DFT results

According to PBEsol, tetragonal Hf$_{0.5}$Zr$_{0.5}$O$_2$:Ge (P42/nmc, Ge at 9.38% of cations) (zero external stress, random alloy modelled by one Zr$_{15}$Hf$_{14}$Ge$_3$O$_{64}$ SQS) (remark: not checked against measurements) has a tr(ε$_∞$)/3 of 5.29. At the HSE06 level, ZrO$_2$ in the polar orthorhombic Pca2_1 structure with Al replacing 3.12% and Y replacing 3.12% of the cations, charge-balanced by vacancies on 1.56% of the O sites (zero external stress, random alloy modelled by one Zr$_{30}$AlYO$_{63}$ SQS) (remark: not checked against measurements) shows a tr(ε$_∞$)/3 of 4.57. At the HSE06 level, Hf$_{0.5}$Zr$_{0.5}$O$_2$ in the polar orthorhombic Pca2_1 structure with Y replacing 3.12% and Gd replacing 3.12% of the cations, charge-balanced by vacancies on 1.56% of the O sites (zero external stress, random alloy modelled by one Hf$_{15}$Zr$_{15}$YGdO$_{63}$ SQS) (remark: not checked against measurements) shows a tr(ε$_∞$)/3 of 4.49. According to PBEsol, ZrO$_2$ (Pca2₁) (at zero stress) (remark: not checked against measurements) has a tr(ε$_∞$)/3 of 5.52. At the r²SCAN level, tetragonal (P42/nmc) ZrO2 with Al on 6.25% of the cation sites and compensating vacancies on 1.56% of the O sites (clamped to the polar phase's (001) plane at -1% biaxial strain, in its own lowest orientation, one quasi-random Zr30Al2O63 cell) (remark: not checked against measurements) shows a tr(ε$_∞$)/3 of 4.93. At the LDA level, tetragonal (P42/nmc) ZrO2 with Ca on 3.12% of the cation sites and compensating vacancies on 1.56% of the O sites (clamped to the polar phase's (001) plane at -2% biaxial strain, in its own lowest orientation, one quasi-random Zr31CaO63 cell) (remark: not checked against measurements) shows a tr(ε$_∞$)/3 of 5.53. At the r2SCAN+rVV10 level, tetragonal (P42/nmc) Hf0.5Zr0.5O2 with La on 6.25% of the cation sites, Ti on 3.12% of the cation sites and compensating vacancies on 1.56% of the O sites (stress-free, one quasi-random Zr15Hf14La2TiO63 cell) (remark: not checked against measurements; the tetragonal cell is distorted, and is tetragonal only on average) shows a tr(ε$_∞$)/3 of 4.91. According to HSE06, monoclinic (P21/c) HfO2 with Ge on 25% of the cation sites (stress-free, one quasi-random Hf24Ge8O64 cell) (remark: not checked against measurements; the monoclinic phase is strongly distorted) has a tr(ε$_∞$)/3 of 4.22. According to PBEsol, t-Hf$_{0.5}$Zr$_{0.5}$O$_2$:Tb (P42/nmc) with 12.5% Tb on the cation sublattice and 3.12% charge-compensating V_O on the O sublattice (zero external stress, random alloy modelled by one Hf$_{14}$Zr$_{14}$Tb$_4$O$_{62}$ SQS) (remark: not checked against measurements; the tetragonal cell is distorted, and is tetragonal only on average; nearer to cubic than to tetragonal) has a tr(ε$_∞$)/3 of 5.25. At the r2SCAN+rVV10 level, t-ZrO$_2$:Pb (P42/nmc) with 6.25% Pb on the cation sublattice and 3.12% charge-compensating V_O on the O sublattice (zero external stress, random alloy modelled by one Zr$_{30}$Pb$_2$O$_{62}$ SQS) (remark: not checked against measurements) shows a tr(ε$_∞$)/3 of 5.19. According to HSE06, tetragonal ZrO$_2$:Ce (P42/nmc, Ce at 6.25% of cations) (zero external stress, random alloy modelled by one Zr$_{30}$Ce$_2$O$_{64}$ SQS) (remark: not checked against measurements) has a tr(ε$_∞$)/3 of 4.80. At the PBEsol level, t-HfO$_2$:Pb (P42/nmc) with 3.12% Pb on the cation sublattice and 1.56% charge-compensating V_O on the O sublattice (zero external stress, random alloy modelled by one Hf$_{31}$PbO$_{63}$ SQS) (remark: not checked against measurements; the tetragonal cell is distorted, and is tetragonal only on average) shows a tr(ε$_∞$)/3 of 5.22.